DFT results

| Crystal | Symmetry | Method | Result |
|---|---|---|---|
| hexagonal La-Mg-Ir-In compound La3Mg3IrIn2 | #189 | r2SCAN meta-GGA | La–Ir nearest-neighbor distance 2.84 angstrom; Mg–Mg nearest-neighbor distance 2.95 angstrom; Mg–In nearest-neighbor distance 3.01 angstrom |
| Sr2ScSbO6 | P21/c | r2SCAN meta-GGA | Sb–O nearest-neighbor distance 1.98 angstrom; Sc–O nearest-neighbor distance 2.09 angstrom; Sr–O nearest-neighbor distance 2.55 angstrom |
| tetragonal Mn-Pd-Ga compound Mn3Pd4Ga | #139 | r2SCAN meta-GGA | Mn–Pd nearest-neighbor distance 2.68 angstrom; Pd–Ga nearest-neighbor distance 2.68 angstrom |
| monoclinic rubidium thallium copper bromide (RbTlCuBr4) | #4 | r2SCAN+U+rVV10 | Cu–Br nearest-neighbor distance 2.35 angstrom; Tl–Br nearest-neighbor distance 3.30 angstrom; Rb–Br nearest-neighbor distance 3.35 angstrom |
| tetragonal Fe-Pt-Zn compound Fe3Pt12Zn | #123 | r2SCAN meta-GGA | Fe–Pt nearest-neighbor distance 2.71 angstrom; Pt–Pt nearest-neighbor distance 2.74 angstrom; Pt–Zn nearest-neighbor distance 2.75 angstrom |
| orthorhombic Ni-Rh-Ga compound Ni3Rh2Ga8 | #65 | r2SCAN meta-GGA | Ni–Ga nearest-neighbor distance 2.45 angstrom; Rh–Ga nearest-neighbor distance 2.45 angstrom |
| Cu(NH3)Cl | I213 | r2SCAN+rVV10 | N–H nearest-neighbor distance 1.02 angstrom; Cu–N nearest-neighbor distance 1.88 angstrom; Cu–Cl nearest-neighbor distance 2.10 angstrom |
| rhombohedral scandium indium chromium sulfide (ScIn2CrS6) | #146 | r2SCAN meta-GGA | Cr–S nearest-neighbor distance 2.43 angstrom; In–S nearest-neighbor distance 2.55 angstrom; Sc–S nearest-neighbor distance 2.56 angstrom |